Computed values

With r²SCAN ΔSCF on r²SCAN+rVV10 geometries, we obtain for an I atom (in H2ISi; bonded to Si) of reacted SiH2I2 (split into H2ISi (on As) and I (on In)) on bare In0.5Ga0.5As(110) surface (areal coverage of 0.69 per square nanometer) (remark: its lab check passed, but had no case like this; the alloy is an ordered stand-in; other products may be lower) an I 3d5/2 core-level binding energy (CLBE, from the surface's pre-adsorption vacuum level, aligned to one measured peak) of 625.31 eV.
With RPBE ΔSCF on r²SCAN+rVV10 geometries, we obtain for an I atom (bonded to 3 Ir of the surface) of reacted TiI4 (split into I3Ti (on Ir and O) and I (on Ir)) on 0.25 ML O(fcc)/Ir(111)-(2×2) (areal coverage of 0.98 per square nanometer) (remark: its lab check passed, but had no case like this; other products may be lower) an E_B(I 3d5/2) (E_F = 0, calibrated to one experimental line) of 619.79 eV.
Calculations on an I atom (bonded to Si; accepting an H bond from N) of intact adsorbed SiH2I2 on NH2- and H-passivated Si(100)-2×1 (one of each per dimer, NH2 lining one side of the row and H the other) (areal coverage of 0.85 per square nanometer) with HSE06 ΔSCF on r²SCAN+rVV10 geometries (remark: its lab check passed, but had no case like this; at best metastable, as a reacted form is lower) yield an I 3d5/2 core-level binding energy (CLBE, from the surface's pre-adsorption vacuum level, aligned to one measured peak) of 623.04 eV.
With PBEsol ΔSCF on r²SCAN+rVV10 geometries, we obtain for an I atom (in I3Si; bonded to Si) of reacted SiI4 (split into I3Si (on Hf and O) and I (on Hf)) on pristine (-111) facet of m-HfO2 (areal coverage of 0.76 per square nanometer) (remark: its lab check passed, but had no case like this; other products may be lower) an I 3d5/2 core-level binding energy (CLBE, from the surface's pre-adsorption vacuum level, aligned to one measured peak) of 625.91 eV.
With r²SCAN ΔSCF on r²SCAN+rVV10 geometries, we obtain for an I atom (bonded to C, and to 3 Cu of the surface) of intact adsorbed CF3I on bare Cu(111) (coverage 1.14 per nm²) (remark: its lab check passed, but had no case like this) an E_B(I 3d5/2) (E_F = 0, calibrated to one experimental line) of 620.17 eV.
With HSE06 ΔSCF on r²SCAN+rVV10 geometries, we obtain for an I atom (bonded to Ta; one of 5 alike) of intact adsorbed TaI5 on hydroxylated α-cristobalite SiO2(101) (single silanols, 4.9 OH/nm²) (areal coverage of 0.61 per square nanometer) (remark: its lab check passed, but had no case like this) an I 3d5/2 core-level binding energy (CLBE, from the surface's pre-adsorption vacuum level, aligned to one measured peak) of 625.30 eV.
With r²SCAN ΔSCF on r²SCAN+rVV10 geometries, we obtain for an I atom (bonded to In; accepting 2 H bonds from O; one of 3 alike) of intact adsorbed InI3 on hydroxylated α-Al2O3(0001), with 15.3 bridging OH per nm² (coverage 0.73 per nm²) (remark: its lab check passed, but had no case like this) an I 3d5/2 core-level binding energy (CLBE, from the surface's pre-adsorption vacuum level, aligned to one measured peak) of 623.25 eV.